According to r2SCAN, a neutral Pd antisite on the Ge site (next to 6 Nb and 3 Pd) in NbPdGe (space group P-62m) (27-atom cell) has a DOS within ~0.4 eV of EF of 0.663 states/eV per atom.